With DFT-r2SCAN, we obtain for Fr2PIBr4 (I4mm) a formation energy per atom of -1.25 eV per atom.

Calculations on PdPtF6 (R-3) with DFT-HSE06 (remark: doubtful: it relaxed to a cell whose proportions differ from the given one's by over 8%) yield a formation energy per atom of -1.24 eV per atom.